Sc4TiMnCo6 [P-3m1] was studied in PBEsol+DMFT, where its largest lasting moment of a d shell in the paramagnet equals 2.153 μB, its largest instantaneous moment of a d shell equals 2.836 μB and its mass enhancement of the quasiparticles equals 1.992.